DFT results

DD-PBE0 on HSE06 geometries predicts that the N–N complex (N$_{i}$–N$_{i}$) in hexagonal gallium(III) nitride (charge +1, spin 1/2, about C1 symmetry, nucleus: Ga with 4 N at 1.85 to 2.01 Å and 2 Ga at 2.72 to 2.73 Å, 1.85 Å from the atom with the most spin) (remark: the sign means little, as η is near 1) has a quadrupole coupling eQVzz/h of ⁶⁹Ga of 53.9 MHz.